Calculated properties

[DFT (r2SCAN)] YCu4Ga (No. 65): bulk modulus B0 = 121 GPa
[r2SCAN+rVV10] BeIn4Ga2F8 (No. 119): magnetization M = 0.0 Bohr magnetons per atom
[DFT (r2SCAN)] CaSi on BP (110): interfacial energy = 0.956 J m⁻²
[DFT (r2SCAN)] Zr13Be4B22 (P-6), partner: Mg(0001): r²SCAN adhesion energy per unit area on magnesium (0001) = 3.68 J m⁻², adhesion-to-cohesion ratio for contact with magnesium (0001) at the r²SCAN level = 3.01
[r2SCAN+rVV10 with HSE06 band edges] P-6m2 MoP(10-10) on Cm B4C(010) (remark: this method failed a lab check: a barrier's change between two metals on one substrate): n-SBH = 2.29 eV, p-SBH = 1.49 eV
[r2SCAN+rVV10] TaS2 contact to monolayer PbI2: unrelaxed interfacial cleavage energy = 0.205 J m⁻², interfacial spacing = 3.48 Å, contact work function = 6.11 eV, sheet-induced vacuum level shift = -0.183 eV
[r2SCAN+rVV10 with HSE06 band edges] Al (111)/GaSb (110) interface (remark: this method failed a lab check: a barrier's change between two metals on one substrate): n-SBH = 0.452 eV, p-SBH = 0.162 eV; vs experiment: Al on GaSb: Schottky barrier for electrons 0.6 eV (300 K, n-type, highest reported value)
[r2SCAN+rVV10] ZrCuSn (No. 186): bulk modulus B0 = 117 GPa
[r2SCAN+rVV10] t-ZrO2 (001)/CoAsS (010): work of separation = 0.635 J m⁻², minimum interfacial distance = 2.07 Å, interface dipole = 0.273 eV
[r2SCAN+rVV10 with HSE06 band edges] WS2 (0001) on rhombohedral Ga2O3 (0001): valence band step from Ga2O3 to WS2 = 1.78 eV, conduction band step from Ga2O3 to WS2 = -1.35 eV
[r2SCAN+rVV10] MgH2 (101)/Ca2GeO4 (100): work of separation = 0.642 J m⁻², minimum interfacial distance = 2.04 Å, interface dipole = 2.26 eV
[r2SCAN+rVV10 with HSE06 band edges] Fd-3m ZnCr2O4(100) on P4mm BaTiO3(100): valence band step from BaTiO3 to ZnCr2O4 = 0.559 eV, conduction band step from BaTiO3 to ZnCr2O4 = 1.53 eV
[r2SCAN+rVV10 with HSE06 band edges] ScSb (100)/CaSe (100) interface (remark: this method failed a lab check: a barrier's change between two metals on one substrate): n-SBH = 0.802 eV, p-SBH = 2.04 eV
[r2SCAN+rVV10 with HSE06 band edges] Ba2ZnO3 (010) on Ba3MgNb2O9 (10-12): valence band step from Ba3MgNb2O9 to Ba2ZnO3 = 2.35 eV, conduction band step from Ba3MgNb2O9 to Ba2ZnO3 = 2.56 eV
[r2SCAN+rVV10] BAs (110)/Si (111): minimum interfacial distance = 2.05 Å
[r2SCAN+rVV10 with HSE06 band edges] SrCO3 (101) on orthorhombic BiVO4 (010): valence band step from BiVO4 to SrCO3 = 0.525 eV, conduction band step from BiVO4 to SrCO3 = 3.38 eV
[r2SCAN+rVV10] I41/amd CaCrO4(110) on 4H SiC(10-10): work of separation = 1.93 J m⁻², minimum interfacial distance = 1.57 Å, interface dipole = 0.0672 eV
[r2SCAN+rVV10 with HSE06 band edges] SrSnO3 (001) on CuInS2 (110): valence band step from CuInS2 to SrSnO3 = -2.38 eV, conduction band step from CuInS2 to SrSnO3 = 0.00199 eV
[r2SCAN+rVV10] CaSe (100)/ZnGa2O4 (100): minimum interfacial distance = 2.17 Å
[r2SCAN+rVV10] Pt (111)/rhombohedral LaAlO3 (0001): minimum interfacial distance = 2.09 Å, interface dipole = 1.57 eV
[r2SCAN+rVV10 with HSE06 band edges] Pm-3m HoHg(100) on Fm-3m LiF(100) (remark: this method failed a lab check: a barrier's change between two metals on one substrate; 4f levels left out): n-SBH = 3.57 eV, p-SBH = 8.28 eV
[DFT (r2SCAN)] CsRb2LuNb2O8 (No. 164): rigidity modulus = 29 GPa, tensile modulus = 72 GPa
[DFT (r2SCAN)] CoRu7 (No. 187): average volume per atom = 13 Å^3/atom
[r2SCAN+rVV10] Al (100)/tetragonal BaTiO3 (100) (remark: this method failed a lab check: work of separation): work of separation = 1.84 J m⁻²
[r2SCAN+rVV10] Fm-3m NaBr(110) on Pnma SrZnO2(001): work of separation = 1.16 J m⁻², minimum interfacial distance = 2.18 Å, interface dipole = -0.0309 eV
[r2SCAN+rVV10] HfSi (001)/LiH (100): minimum interfacial distance = 1.92 Å, interface dipole = 1.19 eV
[r2SCAN+rVV10] K (110)/Be2C (111) (remark: this method failed a lab check: work of separation): work of separation = 0.226 J m⁻²
[r2SCAN+rVV10 with HSE06 band edges] P-62m Pd2Si(10-10) on F-43m BN(110) (remark: this method failed a lab check: a barrier's change between two metals on one substrate): n-SBH = 3.31 eV, p-SBH = 2.48 eV
[r2SCAN+rVV10] Pm-3m HfIr3(100) on Im-3m Fe(100): work of separation = 6.60 J m⁻², minimum interfacial distance = 2.55 Å, contact potential difference Φ(HfIr3) − Φ(Fe) = 1.36 eV
[r2SCAN+rVV10 with HSE06 band edges] P42/mnm MgF2(110) on I4/mmm Bi2O2Se(101): valence band step from Bi2O2Se to MgF2 = -5.77 eV, conduction band step from Bi2O2Se to MgF2 = 2.91 eV
[r2SCAN+rVV10 with HSE06 band edges] Ru (0001)/BaHBr (001) interface (remark: this method failed a lab check: a barrier's change between two metals on one substrate): n-SBH = 1.86 eV, p-SBH = 2.22 eV
[r2SCAN+rVV10] Fm-3m MgO(100) on P-3m1 Ge2Sb2Te5(0001): work of separation = 0.324 J m⁻², minimum interfacial distance = 3.39 Å, interface dipole = -0.0629 eV